Computed values

According to r²SCAN+D4, GeSb4Te4 [P-3m1] has a V/N of 32 A^3/atom.

According to r2SCAN meta-GGA, ScGaHfO5 [I4/mmm] has a calculated E_g of 3.0 eV.